First-principles data

## RhCu2Al4 [Cmmm]
r2SCAN results
electronic density of states near the Fermi level (within about 0.2 eV): 0.234 states/eV per atom
shear modulus (VRH average): 90.35 GPa
E_VRH: 223.5 GPa
ν_VRH: 0.237
aggregate compressional wave velocity VP: 6.821 km s⁻¹
polycrystalline transverse sound velocity: 4.006 km s⁻¹

## ScGe2SbSe5 [P3m1]
HSE06 results
electronic density of states near the Fermi level (within about 0.2 eV): 0.106 states/eV per atom

## Sc2RhNi [P4/mmm], fixed Sc2RhPd cell
HSE06 results
electronic density of states near the Fermi level (within about 0.2 eV): 0.402 states/eV per atom
mean carrier speed at the Fermi energy: 6.347 10⁵ m/s

## Pt5Cd [P4/mmm]
LDA results
electronic density of states near the Fermi level (within about 0.2 eV): 1.319 states/eV per atom